Calculated properties

LDA (VWN) predicts that Ti₆Nb₄CoPd [I4/mmm] (remark: doubtful: it includes the strain energy of another functional's geometry) has a Ti₃Nb₂Pd–Ti₃Nb₂Co mixing energy (P4/mmm endmembers as reference) of 16.48 meV atom⁻¹.